First-principles data

When LaPtSb (space group No. 216) is calculated with r2SCAN, for one domain at 0 K, the magnitude of d33 along [001] is 0.0 pC/N.